Formula  Space group  Case  Functional  Remark  Isotropic ⁸⁹Y hyperfine coupling a [MHz]  Axial ⁸⁹Y hyperfine coupling b (A∥ = a + 2b) [MHz]
cubic Y2O3  Ia-3  N on O's site next to a vacancy of O, charge 0, spin 1/2, about C1 symmetry, nucleus: Y with 5 O at 2.22 to 2.30 Å, with the most spin  r²SCAN on HSE06 geometries  hardly checked against measurements for such a metal; the orbital term is left out, and may be large; the isotropic part lacks core polarization  -76.0  -7.41